Compound & Symmetry & Theory & Formation energy per atom [eV per atom] \\
\hline
VFeSb & F-43m & WC & -0.24 \\